According to SOGGA, Hf2Mn3Ge (space group P6_3/mmc) has a density of states N(E) averaged over approximately EF ± 0.4 eV of 1.070 states/eV per atom, a spin polarisation near the Fermi level of 30.13 % and a maximum site-projected spin moment of 0.451 μ_B.

According to PBEsol+D3(BJ), Cs2CdGeS3O (space group P1) (remark: doubtful: it includes the strain energy of another functional's geometry) has an E_mix (ref. Cs2CdGeO4 and Cs2CdGeS4, both I-4) of 13.76 meV per atom.

At the WC level, NaTiAlTaO6 (space group R3) (remark: doubtful: it includes the strain energy of another functional's geometry) shows a formation energy per atom of -2.70 eV per atom.

At the r2SCAN+rVV10 level, Ru substituting for Ta in Na3TaS4 (space group I-42m) (1 in 5) (remark: doubtful: it includes the strain energy of another functional's geometry) shows a substitutional energy of 4.63 eV.

According to DFT-HSE06, In incorporated on the Ga sublattice (site 1 of 2) in Zn3Ga2Ge3N8 (space group Cmm2) (substitution level 1/4) has a density of states N(E) averaged over approximately EF ± 0.4 eV of 0.014 states/eV per atom.

According to DFT-PBEsol, a (11-20)-oriented surface of Fe3CoNi (space group R3m) (slab thickness = 7.4 Å) (remark: not the ground state) has a density of states N(E) averaged over approximately EF ± 0.2 eV of 1.055 states/eV per atom, a spin polarisation near the Fermi level of -60.89 % and a maximum site-projected spin moment of 2.932 μ_B.

At the DFT-r2SCAN level, Hf2RuSi2 (space group P4/mbm) shows a lattice parameter a of 6.279 Å, a lattice constant c of 4.102 Å, a density of 10.56 g/cm^3, a mean distance to the closest neighbouring atom of 2.515 Å and a smallest interatomic separation of 2.405 Å.

According to DFT-HSE06, Ba2CdBi2 (space group Cmc21) has a theoretical direct band gap of 0.450 eV.

At the DFT-HSE06 level, a (001)-oriented surface of LaAl3O6 (space group C2/c) (slab thickness = 10.9 Å) shows a specific surface energy of 1.59 J m-2.

At the DFT-PBEsol level, Y2Cu2O5 (space group C2/m) shows a density of states N(E) averaged over approximately EF ± 0.2 eV of 0.300 states/eV per atom.

According to DFT-HSE06, neutral O at an interstitial site in Ta3VN4 (space group P-6m2) (periodic cell with 32 atoms) has a theoretical E_gap (HOMO-LUMO) of 0.030 eV.

At the DFT-PBEsol level, Ta2FeIr2NiZn2 (space group P-4m2) shows a density of states N(E) averaged over approximately EF ± 0.4 eV of 0.477 states/eV per atom.

According to DFT-HSE06, neutral Mg on the Ca site in Ca2MgGa3Al4 (space group P-4m2) (30-atom simulation cell, with respect to the elemental phases) (remark: doubtful: it includes the strain energy of another functional's geometry) has a formation energy of 1.76 eV.

At the HSE12+SOC level, a sheet of Sn5S8Se2 (space group C2/m) (1 layer) shows a CBM depth below vacuum of 4.90 eV.

According to DFT-HSE06, Sr3CaGe2S8 (space group C2) has a density of 3.074 g/cm^3, a mean distance to the closest neighbouring atom of 2.420 Å, a lattice parameter a of 7.754 Å, a b lattice parameter of 12.46 Å, a lattice constant c of 8.758 Å and a cell angle beta (conventional cell) of 115.9 deg.

According to PBEsol+DMFT, VSnPt2Se8 (space group P2/m) has a highest long-lived on-site d-electron moment in the paramagnetic (PM) phase of 1.561 μ_B and a maximum equal-time d-shell moment of 2.240 μ_B.

According to DFT-PBEsol, La substituting for Ca in SrCaGaSi (space group Amm2) (1 in 7) (remark: doubtful: it relaxed to a cell whose proportions differ from the given one's by over 8%) has a substitutional energy of -0.16 eV.

According to DFT-r2SCAN, vanadium incorporated on the Ni sublattice in L12 MnNi3 (substitution level 1/24) (remark: doubtful) has a density of states N(E) averaged over approximately EF ± 0.4 eV of 0.639 states/eV per atom, a spin polarisation near the Fermi level of -29.55 %, a net magnetic moment of the simulation cell (spin only) of 41.09 μ_B and a maximum site-projected spin moment of 3.618 μ_B.

According to SevenNet-l3i5 (machine-learned potential), a (010)-oriented surface of Ca2PtP (space group Amm2) (slab thickness = 6.4 Å) has a specific surface energy of 0.82 J m-2.

At the DFT-PBEsol level, a neutral Ta vacancy defect in tantalum(III) nitride (space group I4_1md) (periodic cell with 36 atoms) shows a theoretical E_gap (HOMO-LUMO) of 0.000 eV.

At the DFT-PBEsol level, Y incorporated on the La sublattice (20-fold site) in LaPt2Ni (space group C2/m) (substitution level 1/9) shows a lattice parameter a of 9.317 Å, a b lattice parameter of 5.380 Å, a lattice constant c of 8.916 Å, a mean dopant–neighbour distance over the 20 closest atoms of 3.286 Å and a ΔV_atom/V_atom of -0.416 %.

At the HSEsol level, a neutral O vacancy (site 3 of 3) in Sr3Ta2O7 (space group I4/mmm) (24-atom cell) shows a density of states N(E) averaged over approximately EF ± 0.4 eV of 0.237 states/eV per atom.

At the DFT-HSE06 level, neutral O at an interstitial site in MgRh2Al (space group Fm-3m) (periodic cell with 32 atoms) shows a density of states N(E) averaged over approximately EF ± 0.4 eV of 0.218 states/eV per atom.

At the DFT-PBEsol level, LuWO4 (space group P2/c) shows a cell volume per atom of 11.7 Å³/atom.